{"compound": "In-doped 4H-SiC (P6₃mc, 1.3×10²¹ cm⁻³, 2.78% of Si sites substituted)", "system": "periodic array of neutral dopants, site beside 4 C (hexagonal), at the undoped r2SCAN lattice, site symmetry 3m, no spin-orbit coupling", "method": "HSE06 on r2SCAN geometries", "remark": "not checked against measurements; another form is close in energy, and other methods may prefer it; its carriers are neither clearly free nor bound; the valence band edge is ill-defined", "computed mean energy of the minority-spin impurity band in the gap (above the valence band edge) [eV]": 0.51, "computed bottom of the minority-spin impurity band in the gap (above the valence band edge) [eV]": 0.47, "computed top of the minority-spin impurity band in the gap (above the valence band edge) [eV]": 0.67, "filling of the minority-spin impurity band in the gap [%]": 25, "share on In of the minority-spin impurity band in the gap [%]": 15, "share on In's neighbors of the minority-spin impurity band in the gap [%]": 36}